We ran rev-vdW-DF2 on H3CdSCl3 in Pm and found that its mean distance d$_{avg}$ of the 2 nearest atoms from the Cl site is 2.456 Å.
We ran MS0 on hexagonal Cd$_{4}$ZnGaN$_{2}$ in P$\bar{6}$m2 and found that its calculated E$_{g}$ is 0.00 eV.
We ran PET-OMat-S (machine-learned potential) on tetragonal TaPd$_{2}$Au in I4/mmm (remark: without LO-TO splitting) and found that its highest Γ-point phonon frequency is 185 cm^-1.
We ran HSE06 on monoclinic BaSbO$_{3}$ in C2/m and found that its atomic volume is 15.2 A^3/atom.
We ran SCAN+rVV10 on hexagonal Ti$_{6}$Bi$_{2}$P in P$\bar{6}$2m and found that its ΔE$_{f}$ is -0.62 eV/atom.
When tetragonal NbO$_{2}$ in I4$_{1}$/amd is calculated with LAK, the mean density of states in a window of roughly ±0.2 eV centred on E$_{F}$ is 0.234 states/eV per atom.
When orthorhombic LaCrC$_{2}$ in Amm2 is calculated with PBEsol, the magnetic moment is 0.31 μB per atom.
We ran LDA on KTlCl4 in I41/a and found that its calculated E$_{g}$ is 2.24 eV.